* near-interface V_As at the cation-terminated In0.5Ga0.5As(001)/Al2O3 interface, 4.9 Å into the In0.5Ga0.5As from interface 1, the upper cation-terminated (001) face of In0.5Ga0.5As against Al2O3, at a site bonded to 2 Ga + 2 In: TASK (remark: one site in one model; one charge is only metastable; includes a wider rearrangement of the stack; the same calculation in HSE06 missed its lab check) energy of the -1/-2 transition level relative to the valence-band edge of In0.5Ga0.5As 1.02 eV